CsSc(HPO4)2 (space group P21/c); r²SCAN; elastic tensor component C44 33.1 GPa; elastic tensor component C55 25.2 GPa; elastic tensor component C66 39.0 GPa; elastic tensor component C15 -4.4 GPa; elastic tensor component C25 -7.5 GPa; elastic tensor component C35 3.4 GPa
Cs2LiRuCl6 (space group P-3m1); r2SCAN+rVV10 shifted to the HSE06 gap; n(0) 1.83; optical permittivity ε_opt 3.35; real part of the complex refractive index at 589 nm 1.91; long-wavelength Δn 0.023; optical birefringence at 589 nm 0.087; photon energy at which the direct absorption coefficient reaches 1 μm⁻¹ 2.22 eV